Simulation summary

KSb4F13 (I-4) | r2SCAN | wavenumber of the most intense infrared band: 458 1/cm | IIR of the strongest band: 1324 km/mol | ΣI_IR: 5113 km/mol | highest polar longitudinal optical phonon frequency: 583 1/cm